Computed values

The initial uptake of bis(cyclopentadienyl)cobalt after the inhibitor aniline (100 Pa; a layer with a one-molecule gap in each cell wherever it stays) on bare Cu(111) versus methylated amorphous SiO2 (a model of SiOCH), with 2.8 Si-CH3 and 1.4 OH per nm² (precursor at 10 Pa) was studied in transition-state theory on optB88-vdW//r2SCAN+rVV10 (no better than guessing on published processes) (remark: r2SCAN+rVV10 missed its lab check on sticking probabilities; first steps on ideal surfaces, not a film's selectivity; one patch of a glass that a learned potential made; the slab may have a lower form; this approach missed its lab check on selectivity; uptake on Cu(111) is rough; uptake on SiOCH is rough), where its log10 of the uptake rate on Cu(111) over that on SiOCH (150 °C) equals 6.9, its log10 of the uptake rate on Cu(111) over that on SiOCH (250 °C) equals 4.5 and its log10 of the uptake rate on Cu(111) over that on SiOCH (350 °C) equals 3.0.